First-principles data

compound & space group & system & theory & remark & result & expt. \\
\hline
S$_2$Sc$_2$Se$_2$Zn & Cmm2, No. 35 & - & DFT (LDA) & - & m$_e$* 0.39 m₀ & - \\
WAsBr & P-6m2 & on the lattice of WPBr & rev-vdW-DF2 & - & density of states within about 0.2 eV of the Fermi energy 0.791 states/eV per atom & - \\
N$_4$Nb$_2$TaZr & P3m1, No. 156 & -1.2% biaxial strain parallel to (0001) & LAK & - & density of states within about 0.2 eV of the Fermi energy 0.211 states/eV per atom & - \\
Co$_2$PdRuSi$_8$ & P4/mmm, No. 123 & - & SevenNet-l3i5 (machine-learned potential) & doubtful: it relaxed to a cell whose proportions differ from the given one's by over 8% & second-order elastic constant C$_{44}$ 57.68 GPa; Hill-averaged Poisson ratio 0.405; v$_L$ (polycrystal) 6.126 km s⁻¹; polycrystalline transverse sound velocity 2.451 km s⁻¹; Debye temperature derived from elastic moduli 342.5 K & - \\
YCu & Pm-3m & - & DFT-PBEsol & - & lattice constant a 3.424 angstrom; density ρ 6.309 g/cc; average nearest-neighbor distance 2.965 angstrom & a = 3.477 Å (CsCl type) \\
As$_4$Mo$_2$TaW & P$\bar{6}$m2, No. 187 & - & SevenNet-l3i5 (machine-learned potential) & without LO-TO splitting & highest Γ-point phonon frequency 264 1/cm & - \\
Ga$_3$Ru$_2$ & P6$_3$/mmc, No. 194 & - & DFT-PBEsol & - & density ρ 8.906 g/cc; average nearest-neighbor distance 2.465 angstrom; lattice constant a 3.384 angstrom; c lattice constant 15.46 angstrom; average distance from the Ga site to the atoms in its nearest-neighbour shell 2.486 angstrom & - \\
Ba$_2$O$_6$RuV & P4/mmm, No. 123 & uniaxial strain ∥ [110]: +2%, transverse dimensions constant & DFT-PBE & - & average nearest-neighbor distance 2.149 angstrom; shortest bond length from V to its first coordination sphere 1.874 angstrom; longest V bond length in the first coordination shell 2.040 angstrom & - \\
cubic perovskite BTO & - & (001) biaxial strain, ε$_∥$ = -4.5%, ε$_⊥$ = 0 & DFT-PBEsol & - & m$_e$* 0.53 m₀ & unstrained BaTiO3 (P4mm): electron mass = 6.5 m_e \\
GeSc$_4$Te$_7$ & P$\bar{3}$m1, No. 164 & -0.8% biaxial strain parallel to (0001) & vdW-DF-cx & - & calculated smallest valence-to-conduction band gap at the same k-point 1.054 eV & - \\
IrCo3GeSi3 & R3 & at 1.5 GPa & DFT-PBEsol & - & volumetric strain -0.617 % & - \\
Mg2Cd3Te5 & R3m & -2% uniaxial strain along [0001] & DFT-r2SCAN & - & m$_e$* 0.13 m₀ & - \\